formula, space group, method, magnetic moment [μB/atom]
Ca2LaAgF8, I4/mmm, hybrid DFT (HSE06), 0.00
Cu2BeGeSe4, I-4, r²SCAN+rVV10, 0.00
CaCu4Sn2, I4/mcm, DFT (r2SCAN), 0.00
Cu3Ga3Te4Se2, C2, r²SCAN+rVV10, 0.00
YCoZn11, C2/m, r²SCAN+rVV10, 0.00
ScZr7, P-6m2, DFT (r2SCAN), 0.00
RbLiSe2O7, P-1, DFT (r2SCAN), 0.00
Zr3WN6, Iba2, DFT (r2SCAN), 0.00